Simulation summary

* body-centered cubic titanium: CHGNet 0.3.0 (machine-learned potential) total energy relative to the hexagonal close-packed (A3) phase 16.01 meV atom⁻¹